Computed values

| Compound | Case | Theory | Remark | O K-edge σ_abs at peak 1 of 2 [Mb] | Absolute height of the 2nd of 2 peaks in the oxygen K-edge absorption spectrum [Mb] |
|---|---|---|---|---|---|
| amorphous In-Ga-Zn oxide (In:Ga:Zn = 3:2:1) | O atom (neighbours Ga at 1.87 Å (which has 4 O), In at 2.08 Å (5 O), Zn at 2.08 Å (5 O), In at 2.20 Å (6 O)), defect-free, quenched sample 8, 1 eV broadening, energy scale calibrated to ZnO's measured peak | r2SCAN with a full core hole | not checked against measurements; a learned potential made the glass | 1.14 | 0.45 |